| Formula | Symmetry | Case | Method | Mean distance from H to 4 Si neighbours (for the defect's H, 96-site cell, one k-point) [Å] |
|---|---|---|---|---|
| 4H-SiC | P6₃mc, hexagonal | hydrogen at an interstitial site (Hᵢ), 4H structure, net charge -1, C3v-symmetric geometry | HSE06 at r²SCAN's lattice | 1.810 |